LDA on r2SCAN+rVV10 geometries run on Mg in place of Al paired with O in place of N at the 180° domain wall on (10-10) in wurtzite AlN, the zigzag inversion boundary IDB*, charge 0, defect at (0.333, 0.667, 0) and (-0.333, 0.333, 0) of the non-polar parent's cell, one defect per 185 Å² of wall (remark: not checked against measurements) finished: defect–domain-wall binding energy (positive = attractive) = 0.221 eV, magnitude of the defect energy difference between the two domains = 0.000 eV